First-principles data

Within GGA-PBEsol, AgCuSnSe3 [Cm] (+1.5% uniaxial strain along [100], other dimensions held) is found to have a mean density of states in a window of roughly ±0.2 eV centred on EF of 0.094 states/eV per atom, a strain energy per atom of 1.414 meV atom⁻¹ and a uniaxial stress σ (positive in tension) of 1.327 GPa.